Simulation summary

According to r2SCAN, the BaPtZn (001) surface (space group Pnma) has a surface energy of 0.6 J/m^2.